Computed values

Compound; Case; Functional; Remark; Result
diamond-cubic germanium; vacancy-fluorine pair (V_Ge–Fᵢ), expt. lattice, Q = +1; DFT-r2SCAN; "such values missed their lab check; one k-point can split like atoms by about 0.3 eV"; "initial-state Ge 2p core-level binding energy shift relative to the pristine crystal for an atom 3.9 Å from the defect center 0.28 eV; average change in germanium 2p binding energy from its perfect-crystal value for 2 atoms 4.2 Å from the defect center (initial-state approximation) 0.16 eV; average change in germanium 2p binding energy from its perfect-crystal value for 2 atoms 4.3 Å from the defect center (initial-state approximation) 0.10 eV"
zinc-blende Si₀.₅Ge₀.₅; phosphorus-fluorine pair (P_Si–Fᵢ), ordered alloy, charge state 0; DFT-r2SCAN; "such values missed their lab check; one k-point can split like atoms by about 0.3 eV"; "initial-state Ge 2p core-level binding energy shift relative to the pristine crystal for an atom 2.3 Å from the defect center 0.28 eV; average change in germanium 2p binding energy from its perfect-crystal value for 2 atoms 2.4 Å from the defect center (initial-state approximation) 0.51 eV; initial-state Si 2p core-level binding energy shift relative to the pristine crystal for an atom 2.7 Å from the defect center 0.27 eV; average change in silicon 2p binding energy from its perfect-crystal value for 2 atoms 3.1 Å from the defect center (initial-state approximation) 0.01 eV; initial-state chemical shift of the germanium 2p binding energy with respect to the defect-free host, averaged over 2 atoms 3.7 Å from the defect centre (3rd of 3 environments at that distance in descending order of value) -0.29 eV; germanium 2p initial-state chemical shift in binding energy, referenced to the perfect lattice, for the atom with the 2nd highest value among 3 distinct kinds lying 3.7 Å from the centre of the defect -0.08 eV"